## C on Si's site with added H near the interface of nitrided SiO2 on the polar faces of 4H-SiC, 0.7 Å into the 4H-SiC from interface 1, the Si face, (0001), of 4H-SiC against nitrided SiO2
r2SCAN results
remark: one site in one model; the passivant doesn't stay bonded at the defect; not checked against measurements
binding energy (bound if positive) versus interstitial H at a depth of 4.9 Å in 4H-SiC, Fermi energy at the VBM of 4H-SiC: 2.83 eV
E$_b$ (positive = bound) vs. H_i at 4.9 Å depth in 4H-SiC, E$_F$ = (E$_V$ + E$_C$)/2 of 4H-SiC: 3.09 eV